Simulation summary

Formula, System, Method, Remark, Isotropic component of the ¹⁷O hyperfine tensor [MHz], Smallest-magnitude ¹⁷O A-tensor principal component [MHz], Intermediate-magnitude principal component of the oxygen-17 hyperfine interaction [MHz], Largest-magnitude ¹⁷O A-tensor principal component [MHz]
InGaZnO₄ with an amorphous structure, "O atom (neighbours Ga at 1.83 Å (which has 3 O), Zn at 1.96 Å (4 O), In at 2.02 Å (5 O); 3.1 Å from the defect) at an O vacancy (charge +1; the missing O was bonded to 1 In, 1 Ga and 1 Zn; nearest metals Ga at 1.9 Å, Zn at 2.3 Å, In at 2.5 Å, Zn at 3.2 Å and In at 3.4 Å)", LAK on r2SCAN geometries, not checked against measurements; a learned potential made the glass; it may ionize in a larger cell; this form is never the stable one in HSE06, -58.0, -52.5, -52.6, -68.9